Computed values

r²SCAN predicts that Ni2Sb3Te (Pm, No. 6) has a mean net atomic charge of Ni from Bader analysis of -0.19 e, a mean net atomic charge of Sb from Bader analysis of 0.18 e and a mean net atomic charge of Te from Bader analysis of -0.16 e.
r²SCAN+U predicts that Ag2FeNpO6 (C2/m, No. 12) has a mean net atomic charge of Ag from Bader analysis of 0.75 e, a mean net atomic charge of Fe from Bader analysis of 1.98 e, a mean net atomic charge of Np from Bader analysis of 2.90 e and a mean net atomic charge of O from Bader analysis of -1.06 e.